HSE06 gives a substitutional bismuth atom complexed with a substitutional phosphorus atom in Ge (spin-polarized, total moment 1 μB at charge state +1 and 0 μB at charge state 0) (remark: one charge is never the lowest (negative U); it has rearranged away from the named sites; one vibration describes it poorly; such values missed their lab check) an effective harmonic phonon energy of the q = +1 potential energy curve in the +1/0 configuration coordinate diagram of 15 meV and an effective harmonic phonon energy of the q = 0 potential energy curve in the +1/0 configuration coordinate diagram of 15 meV. collision-limit rate theory on PW6B95-D3(BJ)//ωB97X-D3(BJ) gives the gas-phase protolysis YCl3 + (CH3)2NNH2 → Y(CH3N(CH3)NH)Cl2 + HCl (remark: the same calculation in ωB97M-V missed its lab check on rates; no saddle was found, and the real rate may be far lower; the pair may be trapped as a complex) a log10 of the upper-bound bimolecular rate constant in cm³/(molecule·s) at 100 °C (high-pressure limit) of -16.3, a log10 of the upper-bound bimolecular rate constant in cm³/(molecule·s) at 200 °C (high-pressure limit) of -15.1, a log10 of the upper-bound bimolecular rate constant in cm³/(molecule·s) at 300 °C (high-pressure limit) of -14.2 and a log10 of the upper-bound bimolecular rate constant in cm³/(molecule·s) at 400 °C (high-pressure limit) of -13.7. ωB97X-D3(BJ) gives the reactant complex of the gas-phase ligand exchange RuF5 + Al(C2H5)3 → Ru(C2H5)F4 + Al(C2H5)2F (quartet) a separation of the aluminum and fluorine atoms between which the reaction forms a bond of 1.82 Å and a Mayer bond order of the Al–F bond formed in the reaction of 0.60. HSE06 predicts that La on Hf's site next to a vacancy of O in HfO2 (Pca21) (in its lowest form at each charge) (remark: the supercell may bias an open shell's anisotropy; not checked against measurements) has a change in defect formation energy at -1.5% volumetric strain under hydrostatic deformation, charge state 0 of 181 meV, a change in defect formation energy at +1.5% volumetric strain under hydrostatic deformation, charge state 0 of -183 meV, a formation enthalpy change of the defect in charge state 0 with -2% equibiaxial strain in the (001) plane of 274 meV, a formation enthalpy change of the defect in charge state 0 with +2% equibiaxial strain in the (001) plane of -310 meV, a formation energy relative to the unstrained crystal at -1% strain under [100] uniaxial stress, defect charge 0 of 50 meV and a formation energy relative to the unstrained crystal at +1% strain under [100] uniaxial stress, defect charge 0 of -52 meV. HSE06 on r2SCAN geometries gives a Ga atom (neighbours O at 1.85, 1.92, 1.94, 2.05 and 2.08 Å; nearest metal Ga at 2.79 Å; 5.01 Å from the defect) at an O vacancy holding one H (charge 0; as H on metal; the missing O was bonded to 4 Zn; nearest metals Zn at 1.5 Å, Zn at 1.6 Å, Zn at 1.8 Å, Zn at 2.4 Å and Zn at 3.5 Å) in amorphous Ga-Zn-O with Ga:Zn = 1:2 (remark: not checked against measurements; a learned potential made the glass; this method's Ga and In couplings were 30 to 70% too small in two measured radicals; the isotropic part lacks core polarization; this form is never the stable one in HSE06) an isotropic ⁶⁹Ga hyperfine interaction A_iso of 28.2 MHz, a smallest-magnitude principal value of the ⁶⁹Ga hyperfine tensor of 26.0 MHz, a principal ⁶⁹Ga HFCC (middle in magnitude) of 26.5 MHz and a ⁶⁹Ga hyperfine principal value (largest in magnitude) of 32.2 MHz. DD-r2SCAN predicts that carbon incorporated on the nitrogen sublattice complexed with yttrium incorporated on the aluminum sublattice in AlN (ground-state configuration in each charge state) (remark: not checked against measurements) has a charge-state +3 relaxation volume, Fermi level pinned to the valence band edge of 18.4 Å3, a relaxation volume (charge state +3, electron reservoir at the CBM) of 39.5 Å3, a strain derivative of the defect formation energy, dE_f/dε, for biaxial tension in the (001) plane, q = +3, EF at the VBM of -228 meV/%, a strain derivative of the defect formation energy for uniaxial stress along [100] (tensile strain positive), charge state +3, EF at the VBM, minimum over defect orientations of -117 meV/% and a maximum strain derivative of the defect formation energy over orientations, uniaxial tension along [100], charge state +3, Fermi level at the VBM of -43 meV/%. HSE06 gives Si on Al's site in θ-Al2O3 (C2/m) (on the Al site with 4 O neighbours at a mean 1.77 Å, net spin 1 μB at charge 0 and 0 μB at charge -1) (remark: one charge is never the lowest (negative U); from an extrapolated curve; such barriers missed their lab check, and real ones can be far lower) an Eb (Marcus), electron capture, q = 0 of 0.24 eV. r2SCAN gives a Zn atom (bonded to 4 O; to 5 O without the defect; 2.35 Å from the defect) at an O vacancy (charge 0; the missing O was bonded to 4 Zn; nearest metals Zn at 1.6 Å, Zn at 1.7 Å, Zn at 1.9 Å, Zn at 2.4 Å and Zn at 3.1 Å) in amorphous Ga-Zn oxide (Ga:Zn = 1:5) (remark: not checked against measurements; a learned potential made the glass; with the core hole its sign may differ) an initial-state Zn 1s binding energy relative to the average for zinc in the defect-free film of 0.14 eV and an initial-state contribution to the Zn 1s binding energy shift, referenced to the same atom with no defect present of 0.26 eV. rev-vdW-DF2 gives SiCl4 adsorbed on Si-terminated C54-TiSi2(111) precovered with 5.9 I per nm² (1.36 nm² cell) (remark: this method missed its lab check on clean surfaces; the layer has a lower arrangement that the search missed) a ΔE_ads (negative for stable adsorption) of -0.40 eV and a change in adsorption energy relative to the clean surface (positive = weaker binding) of -0.01 eV. r2SCAN+rVV10 predicts that h-BN-like GaN with 8.33% In substitution on the cation sublattice, layers constrained to be planar (in-plane cell vectors of the wurtzite phase's (0001) plane scaled by +3% biaxial strain, one special quasi-random Ga₄₄In₄N₄₈ cell) (remark: not checked against measurements) has an energy relative to the wurtzite film of 425.3 meV per formula unit. r2SCAN predicts that a Zn atom (neighbours O at 1.88, 1.94, 1.97 and 2.07 Å; nearest metal Zn at 2.65 Å; 2.69 Å from the defect) at interstitial H (charge +1; as a hydroxyl; nearest metals Zn at 2.5 Å, In at 2.7 Å, Zn at 2.7 Å, In at 2.8 Å and Ga at 3.1 Å) in amorphous In-Ga-Zn oxide (In:Ga:Zn = 2:3:1) (remark: not checked against measurements; a learned potential made the glass; includes a lasting rearrangement of the glass; without the cell's charged background, about 0.2 eV higher per unit of positive charge; with the core hole its sign may differ) has an initial-state Zn 1s binding energy relative to the average for zinc in the defect-free film of -0.13 eV and an initial-state contribution to the Zn 1s binding energy shift, referenced to the same atom with no defect present of 0.47 eV. ωB97X-D3(BJ) predicts that the reactant complex of the gas-phase protolysis TaBr5 + CH3CH(CH3)OH → Ta(CH3CH(CH3)O)Br4 + HBr (singlet) has a separation of the hydrogen and bromine atoms between which the reaction forms a bond of 2.70 Å and a Mayer bond order of the H–Br bond formed in the reaction of 0.00. r2SCAN+rVV10 with HSE06 band edges gives potassium at an interstitial site in cubic ordered AlSb₀.₇₅As₀.₂₅ (P4̄3m, cubic) (atomically ordered alloy) (remark: a lower state may be missing) a highest stable charge state of 1 e and a lower end of the stable charge-state range of 0.00 e. r2SCAN gives a metal with a share of the trapped electrons at interstitial H (charge -1; with two electrons trapped on metals) in amorphous In-Ga-Zn-O (In:Ga:Zn = 1:2:1) (remark: such values missed their lab check, which had only other elements; a learned potential made the glass; some sites may ionize in a larger cell; most sites include a lasting rearrangement of the glass; most sites are probably less stable than at charge +1) a ¹¹⁵In C_Q magnitude (mean of the 4 sites with 5 O neighbors) of 324 MHz. LAK ΔSCF on r2SCAN geometries predicts that an In atom (neighbours O at 2.05, 2.17, 2.20, 2.22 and 2.26 Å; nearest metal Zn at 3.29 Å; 2.57 Å from the defect) at interstitial H (charge +1; as a hydroxyl; nearest metals In at 2.5 Å, In at 2.6 Å, Ga at 2.6 Å, Zn at 2.7 Å and In at 2.7 Å) in amorphous In-Ga-Zn-O (In:Ga:Zn = 2:1:3) (remark: not checked against measurements; a learned potential made the glass; without the cell's charged background, about 0.2 eV higher per unit of positive charge) has an In 3d XPS binding energy shift vs. the mean over In atoms in the defect-free film of 0.41 eV. LDA gives tetragonal (P42/nmc) Hf₀.₇₅Zr₀.₂₅O₂:Al with Al at a cation-site fraction of 12.5% and compensating V_O at an O-site fraction of 3.12% (fully relaxed Hf₂₁Zr₇Al₄O₆₂ supercell, one special quasi-random structure) (remark: the same calculation in r2SCAN+rVV10 missed its lab check; the tetragonal cell is distorted, and is tetragonal only on average) an energy above the polar orthorhombic phase (Pca2_1) of -48.8 meV per formula unit. LAK on r2SCAN geometries predicts that an O atom (bonded to 1 In and 3 Zn; 3.51 Å from the defect) at an O vacancy holding one H (charge +1; as H on metal; the missing O was bonded to 1 In, 1 Ga and 1 Zn; nearest metals Ga at 1.9 Å, Zn at 2.2 Å, Zn at 2.7 Å, In at 3.0 Å and Ga at 3.7 Å) in amorphous In-Ga-Zn-O (In:Ga:Zn = 2:1:2) (remark: such values missed their lab check; a learned potential made the glass) has a ¹⁷O quadrupolar coupling constant C_Q of -2.10 MHz. HSE06-D3(BJ)//r2SCAN+rVV10 predicts that the reaction HCl(g) → Cl* + H* (dissociative adsorption) at two atoms of one trimer (bare As and bare As) on InAs(111)B-2×2 free of foreign adsorbates (cell cross-section 1.92 nm² parallel to the surface) (remark: r2SCAN+rVV10 missed its lab check on barriers; a lower path may exist) has an activation barrier relative to the adsorbed state of 1.37 eV, an apparent barrier referenced to separated reactants of 1.01 eV and a barrier for the reverse reaction of 0.07 eV. r2SCAN+rVV10 gives one H2 molecule in vitreous Hf₂Si₂O₅N₂ (at one cell's bottleneck, in a ring of 3 Hf, 4 Si, 3 N and 4 O atoms, centred 1.86 Å from the nearest atom of the undisturbed glass, closest contact H to O 2.13 Å) (remark: a learned potential made the glass) a distance covered in the barrier-crossing hop of 4.7 Å, a max net atomic shift over the hop (glass atoms only) of 0.1 Å, a single-hop migration barrier from the shallower site (coarser settings) of 0.87 eV and a diffusion barrier of that individual hop from its more stable site, with coarser settings of 0.88 eV. r2SCAN ΔSCF gives an O atom (of a hydroxyl; neighbours Ga at 1.87 Å (which has 4 O), Zn at 2.10 Å (4 O), Zn at 2.25 Å (4 O); H at 0.986 Å; 0.99 Å from the defect) at interstitial H (charge -1; as a hydroxyl; nearest metals Ga at 2.4 Å, Ga at 2.6 Å, Ga at 2.6 Å, Zn at 2.7 Å and Zn at 2.8 Å) in amorphous In-Ga-Zn-O (In:Ga:Zn = 1:1:4) (remark: a learned potential made the glass; it may ionize in a larger cell; metals trap two of the electrons, and in HSE06 such forms are almost never as stable as charge +1; includes a lasting rearrangement of the glass; without the cell's charged background, about 0.2 eV higher per unit of positive charge) an O 1s XPS binding energy shift vs. the mean over O atoms in the defect-free film of 2.02 eV. rev-vdW-DF2 gives HCOOH* → CHOH* + O* on Ru(0001) with 1.3 1,5-cyclooctadiene molecules per nm² preadsorbed (1.59 nm² cell, cod: 1,5-cyclooctadiene) (remark: not checked against measurements; an adsorbed state may be short-lived) a reaction energy at infinite separation of the adsorbed species of -0.52 eV. r2SCAN gives an N dangling bond (backed by three Si) with added F near the interface of Si3N4 on Si(111) (5.1 Å into the amorphous Si3N4 from interface 1) (remark: one site in one model; the site was built around H, so may be tight; a lower structure may be missing; not checked against measurements) a F detachment energy to a free atom (electron chemical potential at the Si valence band top, positive if bound) of 0.59 eV, an energy required to remove F as a free atom with EF at the center of the Si bandgap of 0.21 eV and a binding energy Eb with respect to a free F atom (EF at the Si CBM, Eb > 0 if bound) of -0.17 eV. HISS predicts that interstitial H near the HfSiO₄/Si(001) interface (3.7 Å into the Si from interface 1, the upper (001) face of Si against HfSiO4, bonded to 2 Si at charge +1, bonded to 1 Si at charge -1, Fermi level at the VBM of Si, against H2 molecules) (remark: one site in one model; not checked against measurements) has a formation energy (q = 0) of 1.57 eV. RPBE//r2SCAN+rVV10 predicts that the reaction O-H* + O-SiCl3* → (O)2SiCl2* + HCl (later ligand exchange; following O-H* + SiCl4 → O-SiCl3* + HCl; the grafted Si is bonded to one O of the surface) on alpha-cristobalite SiO₂ (101) surface, single silanol coverage 4.9 /nm² (cell cross-section 1.63 nm² parallel to the surface) (remark: r2SCAN+rVV10 missed its lab check on barriers) has a forward reaction barrier, Ea,fwd of 1.65 eV and a reverse barrier from the adsorbed products of 1.50 eV.